Simulation summary

- YBiO2S (P3m1): r2SCAN square of the largest thickness-shear coupling factor k 6.1 %, largest thin-film piezoelectric coefficient e31,f 1.05 C/m2, energy-harvesting figure of merit FOM_max 4.3 GPa
- AlMn2Ag2S6 (No. 12), 300 K: r2SCAN frequency ω at which the normalized cumulative κL of 100 nm grains reaches 50% 130 cm^-1, frequency ω at which the normalized cumulative κL of 100 nm grains reaches 90% 256 cm^-1
- Ti4C3O (Cmmm): r2SCAN shortest Ti–C bond length 2.10 Å, shortest Ti–O bond length 2.18 Å
- Ba3CoC3N3 (No. 176), n-type conduction: r2SCAN+SOC (remark: The undoped crystal's own electrons and holes change the coefficient by 10 μV/K or more up to 10¹⁸ per cm³ at 600 K and up to 10¹⁹ at 900 K, and the second set's often at heavier doping and lower temperature too. Those values hang on the gap, and on giving electrons and holes the same relaxation time. r2SCAN usually makes a gap too narrow. HSE06 gives these bands a gap of 1.18 eV) maximum PF/τ at 300 K 3.9 ×10¹⁰ W/(m K² s), maximum PF/τ at 600 K 9.7 ×10¹⁰ W/(m K² s), maximum PF/τ at 900 K 17 ×10¹⁰ W/(m K² s)